DFT results

| formula | symmetry | system | functional | remark | formation energy [eV/atom] |
|---|---|---|---|---|---|
| intermetallic MnFeNi2 | No. 47 | - | LDA | not the ground state; doubtful: it includes the strain energy of another functional's geometry | 0.03 |
| yttrium tantalum niobium oxide (Y6TaNbO14) | No. 12 | - | PBEsol | - | -3.48 |
| GeSiCSn | P3m1 | - | SevenNet-l3i5 (machine-learned potential) | - | 0.40 |
| hafnium titanium oxide (HfTi3O8) | No. 121 | - | MACE-MPA-0 (machine-learned potential) | - | -3.22 |
| intermetallic FeNi6In | No. 123 | - | MACE-MPA-0 (machine-learned potential) | - | -0.06 |
| La4MnFeCo2Si4 | I-42m | - | r²SCAN | doubtful: it includes the strain energy of another functional's geometry | -0.53 |
| CsCrAs2Te7 | No. 5 | - | SCAN | doubtful: it includes the strain energy of another functional's geometry | -0.23 |
| Pb3SnO4 | Pm | sheet, 1 layer | LDA | - | -1.20 |
| GaScAl2B2N6 | No. 8 | - | PBEsol | doubtful: it includes the strain energy of another functional's geometry | -1.07 |
| SnGeSe4 | No. 10 | - | r2SCAN+rVV10 | doubtful: it includes the strain energy of another functional's geometry | -0.29 |
| Nb2W2S4TeSe3 | - | isolated sheet | PBEsol | - | -0.78 |
| yttrium scandium aluminum nitride (YScAlN3) | No. 156 | - | PBE | doubtful: it includes the strain energy of another functional's geometry | -1.45 |
| BiSbBr6 | No. 5 | - | LDA | doubtful: it includes the strain energy of another functional's geometry | -0.95 |
| tantalum zirconium sulfide (TaZrS4) | No. 10 | - | vdW-DF-cx | - | -1.50 |
| intermetallic CdHfRe2Fe2 | No. 6 | - | PBEsol | - | 0.01 |
| GeBiSbTe4 | No. 160 | isolated sheet, 1L | optB88-vdW | - | -0.09 |